When CaF2 (CaF2 type, Fm-3m) is measured, the density is 3.18 g/cm³. When CaF2 (Fm-3m) is measured, the cohesive energy is 5.35 eV per atom. At the DFT-r2SCAN level, CaF2 (space group P4_2/mnm) shows a theoretical density of 2.73 g/cm3 and a cohesive energy Ec of 5.44 eV/atom. According to r²SCAN+rVV10, Pb2CuF6 (space group P21/c) has a calculated E_gap of 1.39 eV. At the r²SCAN+rVV10 level, Tl2AgSbSe4 (space group I-42m) shows a formation energy per atom of -0.29 eV/atom. According to DFT-r2SCAN, Zr4Sb2H (space group I4mm) has a cell volume per atom of 19.6 Å³ per atom. According to r²SCAN+U, FeCrRh2O6 (space group R3) has a theoretical density of 6.60 g/cm3 and an energy relative to competing phases of 44 meV per atom. According to DFT-r2SCAN, YZrTaO6 (space group Pc) (spin polarization neglected) has an incompressibility of 174 GPa. According to DFT-r2SCAN, BaPdH3 (space group Pm-3m) has a Bader charge on H of -0.39 e. At the r²SCAN linear response level, CaFe2Se4 (space group P4/nbm) shows a width of the magnon spectrum calculated by linear response of 196 meV, a Weiss constant θ from linear-response Jij of -1691 K, a spin-wave speed c from linear-response exchange parameters of 98.2 km s⁻¹ and a Néel temperature in the mean-field approximation (linear response) of 1588 K. According to DFT-r2SCAN, Y3CoAl3Si2 (space group P-62m) has a cell volume per atom of 18.8 Å³ per atom. When CeAu2Si2 (I4/mmm) is measured, the band gap is 0 eV (a metal, no gap). At the DFT-PBE level, CeAu2Si2 (space group I4/mmm) shows a calculated E_gap of 0.00 eV. According to DFT-r2SCAN, CsHf3TlBi4 (space group P6/mmm) (no spin) has a theoretical density of 9.15 g/cm3, a cohesive energy Ec of 3.65 eV/atom and a total DOS at the Fermi energy of 1.14 per eV per atom. According to DFT-r2SCAN, CaYRu2O6 (space group Amm2) has a total magnetic moment per atom of 0.00 μB per atom. According to r²SCAN+rVV10, CrSbTe (space group P21/c) has a formation energy per atom of -0.25 eV/atom. According to DFT-r2SCAN, BaZnO2 (space group I-42d) has a calculated E_gap of 2.92 eV. At the DFT-PBE level, Cr5Si3B (space group P6_3/mcm) shows a total magnetic moment per atom of 0.35 μB per atom. According to DFT-r2SCAN, TiSi2O6 (space group I-42d) has a formation energy per atom of -3.05 eV/atom.